Simulation summary

IrSeI (space group F-43m) | rev-vdW-DF2 | net magnetic moment μ 0.00 Bohr magnetons per atom
CuTi3S6 (space group R-3) | r2SCAN meta-GGA | net magnetic moment μ 0.00 Bohr magnetons per atom
MoO2F2 (space group Fmm2) | r²SCAN+rVV10 | net magnetic moment μ 0.00 Bohr magnetons per atom
KOsO2F2 (space group P4/mbm) | r²SCAN+rVV10 | net magnetic moment μ 0.00 Bohr magnetons per atom